Computed values

When Zn2MgNaF8 (No. 12) is calculated with r2SCAN, the volume per atom is 12 Å3/atom.